DFT results

RPBE ΔSCF on r²SCAN+rVV10 geometries gives a surface Mo atom (bonded to 2 O and 10 Mo, and to O of the adsorbate; 1.1 Å below the adsorbate-free surface's top heavy atom) beside intact adsorbed MeOH on Mo(110), with half a layer of O in threefold hollows (2×1) (coverage 0.89 per nm²) a core-level Mo 3d5/2 binding energy (from the Fermi level, calibrated to one measured line) of 228.32 eV and a core-level Mo 3d5/2 binding-energy shift (relative to the substrate's own line) of 0.42 eV.